Within r2SCAN+rVV10, a (110)-oriented surface of sodium tetrachloroindate (space group #60) is found to have an ionization energy of 7.81 eV.